Al3PtTiW (space group No. 38) was studied in r2SCAN+SOC, where its density of states within about 0.2 eV of the Fermi level equals 0.338 states/eV per atom. Pd2ScZn3 (space group No. 99) was studied in rVV10, where its density of states within about 0.2 eV of the Fermi level equals 0.424 states/eV per atom. SiSe2 (space group Cc) was studied in GGA-PBEsol, where its bulk modulus equals 20 GPa. IrNbP (space group No. 189) was studied in r²SCAN, where its density of states within about 0.2 eV of the Fermi level equals 0.595 states/eV per atom. Au2Nb3 (space group No. 139) (-1.2% (001) biaxial strain) was studied in HSE (remark: without LO-TO splitting), where its top optical phonon equals 257 cm⁻¹. MoSiN2 (space group P3m1) (on the lattice of MoAlN2) was studied in r²SCAN, where its density of states within about 0.2 eV of the Fermi level equals 0.168 states/eV per atom and its mean Fermi velocity equals 1.316 10⁵ m/s. Within r2SCAN+D3(BJ), ordered HfS1.5Se0.5 (space group No. 12) is found to have a density of 6.215 g/cm³, a mean distance to the nearest neighbour of 2.550 Å, a lattice constant a of 16.00 Å, a lattice constant b of 3.664 Å, a lattice constant c of 12.47 Å and a β of the conventional cell of 129.0 °. PtSe3TaTe (space group No. 8) (-3.6% (100) biaxial strain) was studied in vdW-DF-cx (remark: doubtful: the average over energy may be far from the value at the Fermi level itself, and can even change the other way), where its density of states within about 0.2 eV of the Fermi level equals 0.581 states/eV per atom. SrZn3 (space group No. 166) was studied in r2SCAN+D4 (remark: doubtful: it includes the strain energy of another functional's geometry), where its energy of formation equals -0.21 eV per atom. Within HSE, CGeSi2 (space group No. 115) is found to have a theoretical smallest direct gap of 0.513 eV. Within GGA-PBEsol, Mg4S3Te3Zn2 (space group No. 1) is found to have a lowest optical phonon at the zone centre (negative if imaginary) of 46.92 cm⁻¹, a mean electronic relative permittivity of 5.895 and a long-wavelength refractive index (mean over directions) of 2.428. BiYZr (space group No. 139) was studied in HSE, where its energy of formation equals -0.71 eV per atom. Fe2Ni3 (space group I4/mmm) was studied in AM05, where its density of states within about 0.2 eV of the Fermi level equals 0.757 states/eV per atom, its spin polarisation near the Fermi level equals -53.61 % and its largest spin moment on one atom equals 2.625 μB. Within r2SCAN+rVV10, ordered Hg0.5Cd0.5S (space group No. 8) is found to have a volume of 25.3 Å³ per atom. ordered Sn0.375Ge0.25Si0.375 (space group No. 156) was studied in GGA-PBEsol, where its density of states within about 0.2 eV of the Fermi level equals 0.185 states/eV per atom, its shear modulus (Hill average) equals 28.09 GPa, its Young's modulus (Hill average) equals 72.75 GPa, its elastic constant C11 equals 90.43 GPa, its elastic constant C12 equals 43.19 GPa and its elastic constant C13 equals 35.33 GPa. Within r²SCAN, Al5Ti (space group No. 38) is found to have a density of states within about 0.2 eV of the Fermi level of 0.541 states/eV per atom, a Drude plasma energy (mean over directions) of 5.435 eV and a resistivity times mean free path, ρλ (mean over directions) of 11.09 10⁻¹⁶ Ω m².